We ran RPBE on a film with its surfaces parallel to the (010) planes of cobalt boride (CoB) (thickness: approx. 11 Å) and found that its density of states within about 0.2 eV of the Fermi level is 0.529 states/eV per atom.
We ran DFT (PBE) on an isolated sheet of ordered HfNCl₀.₅Br₀.₅ (space group R3m) (layer count 1) and found that its theoretical smallest direct gap is 2.526 eV.
We ran DFT (PBE) on the (111) facet of W (space group Im3̄m) (5.5 Å thick) and found that its density of states within about 0.2 eV of the Fermi level is 0.800 states/eV per atom.
When the Li-Au compound Li₂Au₅ (space group C2/m) is calculated with DFT (PBEsol), the lattice constant a is 9.477 Å, the lattice constant b is 2.795 Å, the lattice constant c is 8.626 Å, the density is 14.59 g/cm³, the mean distance to the nearest neighbour is 2.737 Å and the β of the conventional cell is 95.83 °.
We ran r2SCAN+D4 on the (112̄0) facet of ordered InP₀.₆Sb₀.₄ (space group R3m) (4.3 Å thick) and found that its surface energy is 0.49 J/m2.
We ran DFT (PBE) on aluminum replacing cadmium in Mg₂CdPAs (space group P3m1) (1 out of 6) and found that its substitution energy is -0.21 eV.
We ran DFT (PBEsol) on the (001) surface of FeB (space group Cmcm) (7.4 Å film) and found that its mean distance to the nearest neighbour is 1.932 Å, its distance between the film's outermost nuclei is 5.833 Å and its shortest distance between two atoms is 1.781 Å.
When C substituting for N (site 3 of 6) in AlB5N6 (space group Cm) (1 in 24) is calculated with PBE+D3(BJ) (remark: doubtful: it includes the strain energy of another functional's geometry), the substitution energy is 4.05 eV.